First-principles data

Crystal, Symmetry, System, Theory, Remark, Result
HfZrO4, Pc, "C on O's site next to La on Zr's site, polar orthorhombic phase, Hf and Zr in alternate (001) planes, charge 0, spin 1/2, on the O site with 1 Hf and 2 Zr at a mean 2.11 Å, about C1 symmetry, nucleus: O with 2 Hf at 2.15 to 2.18 Å and 2 Zr at 2.15 to 2.36 Å, 2.55 Å from the atom with the most spin", r2SCAN on HSE06 geometries, in a test radical the isotropic part was over 25% off the all-electron value, isotropic hyperfine interaction with the oxygen-17 nucleus -20.6 MHz; ¹⁷O dipolar hyperfine coupling T (A∥ = a_iso + 2T) -5.44 MHz
alpha-Al2O3, R-3c, "Ca on Al's site next to interstitial H, charge -1, spin 1/2, about C1 symmetry, nucleus: O with 3 Al at 1.84 to 1.92 Å, 1 H at 2.00 Å and 1 Ca at 2.29 Å, 2.0 Å from the atom with the most spin", HSE, this charge is never the stable one, isotropic hyperfine interaction with the oxygen-17 nucleus -51.5 MHz; ¹⁷O dipolar hyperfine coupling T (A∥ = a_iso + 2T) -13.6 MHz; ¹⁷O quadrupole coupling constant 3.28 MHz; asymmetry parameter of the electric-field-gradient (EFG) tensor 0.63; Voronoi spin population of the atom 0.074 electrons; site-projected net spin of s character (PAW sphere) 0.006 electrons
baddeleyite-type HfO2, -, "titanium–barium complex (TiHf–BaHf), charge -1, spin 1/2, about C1 symmetry, nucleus: O with 1 Ti at 1.85 Å, 1 O at 2.04 Å, 1 Hf at 2.12 Å and 1 Ba at 2.51 Å, 2.04 Å from the atom with the most spin", r2SCAN on HSE06 geometries, this charge is never the stable one; in a test radical the isotropic part was over 25% off the all-electron value, isotropic hyperfine interaction with the oxygen-17 nucleus -87.2 MHz; ¹⁷O dipolar hyperfine coupling T (A∥ = a_iso + 2T) -58.5 MHz